Calculated properties

DD-PBE0 run on O interstitial in amorphous InGaZnO4, site forming a peroxide in charge state 0, one O bonded to Ga (1.91 Å) and In (2.63 Å), the other to two In (2.17 and 2.24 Å) (remark: a learned potential made the glass; not checked against measurements, and a related check on crystals missed; a single hole may be bound too weakly; one site in one model; includes a lasting rearrangement of the glass; a lower form of another sort isn't counted) finished: effective Hubbard correlation energy U of the defect = -1.18 eV
HSE run on C dangling bond (backed by three Si, a C adatom over a second-layer C) near the interface of SiO2 on the polar faces of 4H-SiC, depth 0.4 Å in a-SiO2 from interface 1, on Si-face 4H-SiC (0001) (remark: one site in one model; this method missed its lab check) finished: effective electron correlation energy, U_eff, of the defect in charge state 0 = 0.78 eV
r²SCAN run on interstitial O2 in a-In2O3, site next to a void, relaxing at q = 0 to triplet O2 with no O–metal bonds (remark: a learned potential made the glass; not checked against measurements, and a related check on crystals missed; one site in one model; in a larger cell the conduction band may take its electrons) finished: effective Hubbard correlation energy U of the defect = 0.49 eV